Simulation summary

Compound, Space group, System, Method, Remark, Result
ordered Mg0.75Hg0.25S, No. 65, -, BLYP, -, calculated largest Eg near the Fermi energy 0.219 eV; calculated ε(lowest unoccupied) − ε(highest occupied) 0.219 eV
NaSc2NbN4, No. 42, -, hybrid DFT (HSE06), -, unit-cell edge length a 6.376 Å; b-axis length 9.030 Å; lattice constant c 6.387 Å; ρ 4.729 g/cm^3; ⟨dNN⟩ 2.072 Å; average bond length from Na to its 6 closest atoms 2.337 Å
Ac2ZnMnO6, No. 12, "neutral fluorine interstitial defect (F(i)), 30-atom cell", optPBE-vdW, -, net spin magnetization integrated over the cell 7.998 μB; maximum spin magnetic moment on a single atom 2.645 μB
ordered Mg0.4Cd0.4Hg0.2Te(100) slab, No. 44, 6.9 Å film, WC, -, valence band maximum below the vacuum level 5.39 eV
Sc3Hf3Ti2N8, No. 166, -, DFT (PBEsol), -, ΔHf -1.98 eV atom⁻¹
Mn2FeGaC, No. 123, "neutral iron-on-gallium antisite defect (Fe(Ga)), 30-atom cell, from the pure elements", r2SCAN+rVV10, -, ΔEf 0.76 eV
ZrCu2Zn(110) slab, No. 225, 4.3 Å film, hybrid DFT (HSE06), doubtful, "near-Fermi-level density of states (DOS, window half-width ≈ 0.2 eV) 0.390 states/eV per atom"
Nb8V2Mo(001) slab, No. 12, 10.6 Å film, MACE-MPA-0 (machine-learned potential), -, specific surface energy 2.35 J/m²
Sc4Co3RuC8, No. 121, -, DFT (r2SCAN), -, mean atomic volume 10.4 A^3/atom
SrNi2Ga2, -, "(001) film, about 9 Å thick (on the ordered crystal's own axes)", SG4, -, E_vac − EF 3.49 eV
Rh4Co, No. 87, "neutral cobalt vacancy (V(Co)), 30-atom cell, Co-rich", BEEF-vdW, doubtful: it includes the strain energy of another functional's geometry, ΔEf 1.18 eV
NaO3(010) slab, No. 44, 13.5 Å film, DFT (r2SCAN), -, specific surface energy 0.61 J/m²